Relaxed structures from a DFT study of the Ga vacancy at the Ga core of the 30° Shockley partial in GaP (F-43m)

They can include metastable forms and reference structures, such as a clean host or a free molecule. Learned potentials proposed many of the starting structures, and made any amorphous part.

The defect in the dipole's cell (Ga287P288, charge -1), relaxed in r2SCAN:
575
Lattice="20.6184 -18.908 0.9328 19.5518 18.908 -0.8187 0 0 15.4207" pbc="T T T"
P 12.013 9.047 -0.34
Ga 27.626 9.82 -0.277
P 16.536 5.897 -0.17
Ga 25.449 6.667 -0.184
P 18.74 9.034 -0.157
P 25.413 9.027 -0.196
Ga 14.255 9.839 -0.23
P 14.274 12.206 -0.22
Ga 16.604 3.54 -0.101
Ga 23.296 3.522 -0.071
P 23.229 5.883 -0.133
Ga 18.769 6.675 -0.136
Ga 20.969 9.814 -0.149
P 20.967 12.175 -0.124
Ga 16.516 12.984 -0.143
Ga 23.188 12.957 -0.148
P 16.574 15.346 -0.077
P 23.209 15.318 -0.082
P 21.075 2.74 -0.05
Ga 18.815 16.139 -0.039
P 12.474 -0.441 0.144
P 18.975 -0.399 0.074
Ga 14.632 0.397 0.06
Ga 21.196 0.382 0.062
Ga 25.821 -2.752 0.244
Ga 12.494 -2.808 0.278
P 28.164 -6.675 0.397
Ga 10.316 -6.061 0.449
P 30.408 -3.451 0.396
Ga 30.4 -5.825 0.488
P 10.346 -3.745 0.455
P 8.07 -6.743 0.568
Ga 5.861 -2.792 0.683
Ga 32.668 -2.686 0.794
P 5.904 -0.414 0.816
Ga 3.753 0.422 0.914
P 39.592 -0.398 1.022
Ga 37.364 0.397 1.041
P 32.827 -0.336 1.144
P 4.056 2.771 1.146
Ga 6.325 3.542 1.215
P 6.383 5.903 1.318
Ga 33.145 3.587 1.407
P 33.192 5.945 1.464
Ga 8.637 6.663 1.502
P 9.213 -0.602 1.615
P 10.987 2.697 1.627
P 30.929 2.89 1.594
Ga 28.762 6.725 1.611
P 28.742 9.075 1.636
Ga 10.892 9.863 1.563
Ga 13.216 3.532 1.738
P 13.163 5.893 1.663
P 26.562 5.896 1.739
Ga 15.402 6.682 1.741
P 15.384 9.044 1.711
Ga 24.304 9.808 1.74
Ga 26.631 3.528 1.783
P 19.889 5.887 1.801
Ga 22.116 6.666 1.794
P 22.081 9.027 1.776
Ga 17.62 9.825 1.765
P 17.631 12.188 1.787
P 24.294 12.167 1.763
Ga 19.862 12.972 1.811
P 28.853 -0.399 1.933
P 17.73 2.747 1.852
P 24.413 2.744 1.865
Ga 19.957 3.528 1.866
P 19.911 15.334 1.88
Ga 22.137 16.13 1.871
P 15.658 -0.398 2.041
P 22.317 -0.406 2.005
Ga 11.305 0.374 1.997
Ga 17.873 0.392 2.004
Ga 24.528 0.384 1.981
P 17.991 -16.145 2.09
Ga 20.215 -15.35 2.07
P 20.232 -3.546 2.118
Ga 15.781 -2.757 2.138
Ga 22.457 -2.763 2.125
P 20.288 -12.987 2.154
Ga 15.851 -12.188 2.209
Ga 22.518 -12.201 2.17
P 15.863 -9.828 2.24
P 22.545 -9.838 2.202
Ga 24.781 -9.055 2.248
Ga 18.082 -9.047 2.2
P 18.064 -6.687 2.189
P 24.774 -6.694 2.227
Ga 20.287 -5.904 2.177
P 13.574 -3.559 2.224
P 26.971 -3.541 2.215
Ga 30.914 0.625 2.207
Ga 13.612 -5.921 2.263
Ga 27.011 -5.898 2.297
Ga 9.189 -2.891 2.306
Ga 29.206 -2.708 2.255
P 29.278 -9.866 2.396
Ga 11.417 -9.075 2.369
P 11.403 -6.723 2.398
P 31.529 -6.668 2.447
Ga 6.957 -5.966 2.509
Ga 33.779 -5.902 2.636
P 6.973 -3.611 2.558
Ga 7.209 0.39 2.626
P 33.829 -3.541 2.702
Ga 36.092 -2.773 2.797
P 2.717 -0.407 2.841
Ga 0.512 0.403 2.879
P 36.32 -0.414 2.983
Ga 34.124 0.369 3.034
P 7.497 2.709 3.131
P 34.241 2.756 3.297
Ga 32.096 6.716 3.413
Ga 9.778 3.445 3.479
Ga 29.892 3.689 3.545
P 9.773 5.834 3.462
P 29.859 6.016 3.544
P 12.014 9.042 3.516
Ga 12.013 6.664 3.565
Ga 14.257 9.828 3.628
Ga 27.634 9.83 3.581
P 14.277 12.194 3.642
P 14.353 2.743 3.709
P 27.732 2.754 3.723
P 16.53 5.891 3.686
P 23.235 5.888 3.724
Ga 18.765 6.673 3.72
Ga 25.455 6.675 3.669
P 18.74 9.035 3.697
P 25.418 9.036 3.66
Ga 20.97 9.818 3.706
P 20.976 12.182 3.729
Ga 16.518 12.972 3.719
Ga 23.202 12.968 3.706
P 21.084 2.743 3.807
Ga 16.593 3.531 3.758
Ga 23.303 3.526 3.785
P 16.573 15.333 3.793
P 23.251 15.335 3.77
Ga 18.81 16.13 3.823
P 19.011 -0.401 3.931
P 25.613 -0.407 3.947
Ga 14.48 0.393 3.938
Ga 21.221 0.386 3.925
Ga 27.813 0.371 3.884
P 21.325 -16.139 3.99
Ga 16.893 -15.35 4.038
Ga 23.563 -15.342 4.011
Ga 19.118 -2.759 4.037
P 12.234 -0.416 4.042
P 16.957 -12.984 4.12
P 23.637 -12.982 4.1
Ga 19.177 -12.197 4.091
P 19.196 -9.833 4.124
Ga 21.423 -9.049 4.126
P 21.409 -6.689 4.113
Ga 16.953 -5.906 4.118
Ga 23.642 -5.909 4.14
P 23.59 -3.55 4.075
P 16.903 -3.547 4.063
Ga 12.44 -2.771 4.138
Ga 25.823 -2.759 4.11
Ga 25.879 -12.2 4.168
P 25.914 -9.834 4.19
Ga 14.757 -9.053 4.18
P 14.737 -6.696 4.175
P 12.545 -9.845 4.263
Ga 28.158 -9.045 4.297
P 28.171 -6.669 4.25
Ga 10.26 -5.902 4.314
Ga 30.413 -5.833 4.341
P 10.221 -3.509 4.325
P 30.439 -3.447 4.254
P 8.061 -6.721 4.427
Ga 5.931 -2.792 4.532
Ga 32.732 -2.735 4.64
P 6.178 -0.423 4.626
Ga 3.927 0.396 4.736
Ga 31.012 0.624 4.703
P 39.582 -0.409 4.903
Ga 37.385 0.402 4.948
P 33.074 -0.41 5.004
P 4.084 2.759 4.991
Ga 6.342 3.531 5.055
P 6.391 5.897 5.162
Ga 33.191 3.61 5.254
P 33.21 5.958 5.323
P 30.998 2.868 5.431
Ga 8.641 6.662 5.35
Ga 10.894 9.861 5.418
P 10.943 2.673 5.507
P 13.15 5.876 5.523
Ga 28.762 6.727 5.498
P 28.744 9.075 5.5
Ga 13.195 3.508 5.604
Ga 26.626 3.535 5.641
P 26.562 5.9 5.597
Ga 15.394 6.67 5.597
Ga 22.115 6.667 5.649
P 15.381 9.034 5.568
P 22.078 9.027 5.632
Ga 17.619 9.818 5.621
Ga 24.301 9.804 5.597
P 17.635 12.18 5.645
P 24.287 12.162 5.624
P 17.734 2.749 5.704
P 24.415 2.744 5.726
Ga 19.96 3.53 5.72
P 19.889 5.889 5.656
Ga 19.866 12.969 5.664
P 19.919 15.331 5.732
Ga 22.145 16.134 5.714
P 15.676 -0.403 5.84
P 29.093 -0.336 5.795
Ga 17.884 0.393 5.831
Ga 20.221 -15.342 5.929
P 22.328 -0.404 5.879
Ga 24.541 0.385 5.87
P 17.998 -16.139 5.952
P 20.29 -12.98 6.011
Ga 22.519 -12.19 6.027
P 18.067 -6.683 6.049
Ga 20.291 -5.901 6.036
P 13.576 -3.565 6.045
P 20.237 -3.542 5.98
Ga 15.782 -2.762 5.978
Ga 22.465 -2.761 5.987
Ga 11.176 0.365 6.046
Ga 15.87 -12.179 6.065
P 15.869 -9.822 6.1
P 22.549 -9.828 6.057
Ga 18.089 -9.042 6.059
Ga 24.787 -9.045 6.106
P 24.787 -6.681 6.082
Ga 13.616 -5.925 6.102
P 27.002 -3.52 6.068
Ga 29.242 -2.679 6.108
P 29.279 -9.866 6.249
Ga 11.42 -9.082 6.192
P 11.407 -6.731 6.189
Ga 27.028 -5.885 6.152
P 31.53 -6.669 6.305
Ga 6.949 -5.975 6.379
Ga 9.155 -2.887 6.374
Ga 33.785 -5.918 6.501
P 6.947 -3.625 6.452
P 33.837 -3.558 6.575
P 2.759 -0.402 6.639
Ga 36.095 -2.772 6.668
Ga 0.553 0.404 6.705
Ga 7.077 0.408 6.679
P 36.31 -0.408 6.879
Ga 34.123 0.428 6.937
P 7.458 2.737 7.008
P 9.153 -0.595 7.059
P 34.254 2.787 7.162
Ga 9.754 3.465 7.348
P 9.764 5.847 7.32
Ga 32.1 6.725 7.274
Ga 29.912 3.594 7.393
P 29.884 5.95 7.4
Ga 12.008 6.669 7.422
P 12.013 9.045 7.373
Ga 27.625 9.819 7.442
P 16.534 5.898 7.542
Ga 25.449 6.666 7.532
P 25.412 9.025 7.516
Ga 14.259 9.826 7.486
P 14.281 12.189 7.506
P 14.375 2.743 7.562
P 27.733 2.772 7.585
Ga 16.602 3.542 7.61
Ga 23.301 3.524 7.647
P 23.229 5.884 7.581
Ga 18.767 6.676 7.575
P 18.738 9.035 7.555
Ga 20.967 9.815 7.562
P 20.965 12.176 7.588
Ga 16.523 12.972 7.575
Ga 23.186 12.958 7.563
P 23.207 15.319 7.631
Ga 27.939 0.422 7.718
P 21.08 2.742 7.663
P 16.587 15.332 7.652
Ga 18.827 16.133 7.679
P 21.336 -16.138 7.842
P 18.982 -0.396 7.791
P 25.718 -0.394 7.795
Ga 14.628 0.398 7.771
Ga 21.206 0.383 7.789
Ga 16.917 -15.342 7.906
Ga 23.574 -15.343 7.857
P 23.641 -12.982 7.948
P 16.888 -3.54 7.919
P 23.612 -3.538 7.93
Ga 19.108 -2.755 7.893
P 12.471 -0.441 7.854
P 16.965 -12.978 7.98
Ga 19.185 -12.192 7.95
Ga 25.885 -12.208 8.017
P 19.204 -9.829 7.981
P 25.915 -9.839 8.043
Ga 14.749 -9.048 8.037
Ga 21.431 -9.044 7.984
P 14.724 -6.688 8.032
P 21.421 -6.682 7.968
Ga 16.944 -5.901 7.975
Ga 23.654 -5.898 7.996
Ga 12.492 -2.809 7.989
Ga 25.852 -2.751 7.97
P 12.528 -9.824 8.121
P 28.169 -6.672 8.108
P 30.425 -3.457 8.116
Ga 28.158 -9.049 8.153
Ga 10.314 -6.061 8.159
Ga 30.41 -5.843 8.202
P 10.344 -3.744 8.165
P 8.069 -6.744 8.281
Ga 5.859 -2.791 8.394
Ga 32.705 -2.76 8.499
P 5.902 -0.413 8.529
Ga 3.751 0.423 8.63
P 32.999 -0.41 8.831
P 39.641 -0.406 8.752
Ga 37.437 0.401 8.808
P 4.054 2.772 8.858
Ga 6.324 3.542 8.926
P 6.382 5.903 9.029
Ga 33.221 3.603 9.144
P 33.209 5.955 9.182
Ga 8.636 6.663 9.213
P 9.211 -0.601 9.324
P 10.985 2.697 9.338
Ga 28.773 6.706 9.349
P 28.747 9.061 9.349
Ga 10.891 9.864 9.276
Ga 31.037 0.62 9.407
P 30.995 2.913 9.36
Ga 13.214 3.532 9.449
P 13.161 5.893 9.374
P 15.383 9.042 9.429
Ga 26.635 3.531 9.533
P 19.887 5.889 9.511
P 26.567 5.895 9.452
Ga 15.401 6.681 9.454
Ga 22.114 6.668 9.506
P 22.08 9.028 9.487
Ga 17.62 9.823 9.48
Ga 24.302 9.808 9.451
P 17.632 12.185 9.507
P 24.293 12.167 9.473
Ga 19.862 12.97 9.526
P 17.728 2.748 9.561
P 24.423 2.741 9.578
Ga 19.955 3.53 9.576
P 19.912 15.331 9.601
Ga 22.138 16.129 9.587
P 22.363 -0.399 9.717
Ga 11.303 0.374 9.707
Ga 17.868 0.393 9.714
Ga 24.596 0.384 9.722
P 18.009 -16.138 9.818
Ga 20.23 -15.344 9.788
P 20.243 -3.539 9.827
Ga 15.779 -2.757 9.848
Ga 22.471 -2.756 9.839
P 15.654 -0.398 9.75
P 29.004 -0.376 9.752
P 20.295 -12.981 9.868
Ga 15.869 -12.18 9.926
Ga 22.525 -12.195 9.882
P 22.551 -9.831 9.913
Ga 18.089 -9.041 9.912
P 18.07 -6.682 9.899
P 24.786 -6.683 9.939
Ga 20.294 -5.898 9.887
P 13.573 -3.56 9.933
P 27.001 -3.523 9.936
P 15.869 -9.822 9.952
Ga 24.787 -9.047 9.96
Ga 13.611 -5.922 9.973
Ga 27.026 -5.887 10.014
Ga 9.188 -2.89 10.016
Ga 29.259 -2.733 10.016
P 29.277 -9.866 10.108
Ga 11.418 -9.077 10.08
P 11.403 -6.725 10.107
P 31.525 -6.667 10.169
Ga 6.956 -5.964 10.221
P 6.972 -3.61 10.268
Ga 7.209 0.391 10.337
Ga 33.777 -5.905 10.355
P 33.821 -3.55 10.436
Ga 36.082 -2.772 10.514
P 2.725 -0.408 10.563
Ga 0.523 0.402 10.616
P 36.309 -0.411 10.696
P 7.497 2.709 10.842
Ga 34.109 0.379 10.872
P 34.249 2.772 11.052
Ga 32.095 6.715 11.138
Ga 9.778 3.446 11.19
P 9.773 5.835 11.173
P 12.012 9.044 11.229
P 29.877 5.96 11.258
Ga 12.012 6.667 11.277
Ga 14.253 9.836 11.344
Ga 27.636 9.828 11.29
P 14.352 2.743 11.419
Ga 29.926 3.612 11.409
P 16.529 5.891 11.398
P 23.234 5.888 11.431
Ga 18.764 6.673 11.431
Ga 25.454 6.675 11.384
P 18.74 9.034 11.41
P 25.418 9.036 11.368
Ga 20.97 9.817 11.417
P 14.269 12.202 11.364
P 20.977 12.18 11.442
Ga 16.511 12.98 11.434
Ga 23.202 12.967 11.417
P 21.083 2.743 11.512
P 27.738 2.756 11.454
Ga 16.592 3.531 11.468
Ga 23.302 3.526 11.497
P 16.559 15.34 11.514
P 23.253 15.333 11.483
Ga 18.798 16.132 11.538
P 19.012 -0.4 11.632
Ga 14.478 0.393 11.648
Ga 21.224 0.385 11.622
P 21.328 -16.139 11.711
Ga 23.564 -15.342 11.726
Ga 19.119 -2.758 11.744
P 25.725 -0.387 11.669
Ga 16.895 -15.344 11.767
P 16.963 -12.978 11.839
P 23.637 -12.982 11.813
Ga 19.181 -12.192 11.805
P 19.2 -9.828 11.836
Ga 21.427 -9.044 11.837
P 21.416 -6.683 11.823
Ga 16.953 -5.906 11.828
P 16.903 -3.547 11.771
P 23.605 -3.54 11.784
Ga 12.44 -2.771 11.848
Ga 25.842 -2.744 11.838
P 12.232 -0.417 11.751
Ga 27.976 0.402 11.779
Ga 25.878 -12.201 11.879
P 25.912 -9.835 11.901
Ga 14.756 -9.053 11.892
P 14.738 -6.696 11.884
Ga 23.65 -5.9 11.852
P 12.544 -9.847 11.972
Ga 28.155 -9.045 12.009
P 28.166 -6.672 11.967
Ga 10.26 -5.903 12.023
P 10.221 -3.51 12.034
P 30.432 -3.448 12.004
P 8.061 -6.722 12.134
Ga 30.401 -5.818 12.062
Ga 5.932 -2.792 12.243
Ga 32.713 -2.603 12.333
P 6.183 -0.423 12.339
P 32.67 -0.268 12.547
Ga 3.933 0.395 12.453
P 39.554 -0.407 12.623
Ga 37.34 0.392 12.681
P 4.086 2.758 12.704
Ga 6.343 3.531 12.767
P 6.392 5.897 12.873
Ga 33.064 3.605 12.989
P 33.2 5.96 13.04
Ga 8.641 6.664 13.061
Ga 10.891 9.869 13.129
P 30.988 2.625 13.173
P 10.944 2.673 13.218
P 13.151 5.877 13.234
Ga 28.771 6.717 13.203
P 28.745 9.068 13.202
Ga 13.196 3.509 13.314
P 26.562 5.902 13.304
Ga 15.394 6.672 13.309
P 15.38 9.036 13.28
P 22.08 9.025 13.341
Ga 17.619 9.82 13.332
Ga 24.302 9.803 13.306
P 24.289 12.161 13.334
P 17.734 2.747 13.412
P 24.406 2.74 13.429
Ga 19.96 3.528 13.427
Ga 26.619 3.536 13.371
P 19.89 5.887 13.365
Ga 22.116 6.665 13.358
P 17.633 12.182 13.355
Ga 19.864 12.97 13.375
P 19.916 15.332 13.442
Ga 22.143 16.134 13.425
P 15.676 -0.404 13.547
Ga 17.884 0.391 13.534
Ga 20.211 -15.346 13.647
P 22.32 -0.406 13.568
P 29.261 -0.261 13.632
Ga 24.536 0.377 13.551
P 17.99 -16.146 13.675
P 20.286 -12.984 13.725
Ga 22.514 -12.193 13.739
Ga 20.29 -5.902 13.745
P 20.234 -3.544 13.686
Ga 15.782 -2.762 13.686
Ga 22.461 -2.762 13.691
Ga 15.855 -12.181 13.78
P 15.867 -9.822 13.812
P 22.544 -9.833 13.769
Ga 18.085 -9.042 13.769
Ga 24.781 -9.049 13.817
P 18.066 -6.683 13.759
P 24.779 -6.689 13.794
Ga 13.616 -5.926 13.812
P 13.576 -3.566 13.755
P 26.995 -3.529 13.786
Ga 29.205 -2.583 13.829
Ga 11.178 0.365 13.757
Ga 11.418 -9.082 13.901
P 11.406 -6.731 13.898
Ga 27.016 -5.884 13.866
P 29.279 -9.865 13.96
P 31.522 -6.664 14.018
Ga 6.951 -5.975 14.087
Ga 9.157 -2.888 14.084
Ga 33.762 -5.869 14.206
P 6.949 -3.626 14.162
P 33.794 -3.503 14.276
P 2.752 -0.402 14.349
Ga 36.05 -2.74 14.372
Ga 0.541 0.401 14.413
Ga 7.082 0.408 14.39
Ga 33.843 0.424 14.525
P 36.135 -0.373 14.559
P 7.461 2.737 14.719
P 9.156 -0.595 14.771
P 34.2 2.777 14.862
Ga 29.924 3.568 15.011
P 9.765 5.848 15.03
Ga 32.076 6.725 14.979
Ga 9.756 3.466 15.058
P 29.868 5.941 15.107
Ga 12.01 6.671 15.132
Ga 27.852 0.365 15.336
P 14.377 2.743 15.273
P 27.722 2.75 15.282
P 25.633 -0.403 15.495
P 21.335 -16.142 15.553
Ga 16.862 -15.357 15.611
Ga 23.572 -15.345 15.568
P 23.59 -3.551 15.639
P 16.886 -3.541 15.628
Ga 19.106 -2.757 15.6
P 16.95 -12.988 15.689
P 23.639 -12.985 15.659
Ga 19.169 -12.2 15.66
Ga 25.883 -12.21 15.728
P 19.195 -9.837 15.691
Ga 21.422 -9.052 15.694
Ga 14.743 -9.049 15.747
P 14.722 -6.688 15.743
P 21.41 -6.692 15.678
Ga 16.942 -5.902 15.685
Ga 23.641 -5.908 15.705
P 12.524 -9.822 15.832
P 25.913 -9.842 15.753
Ga 28.155 -9.049 15.862
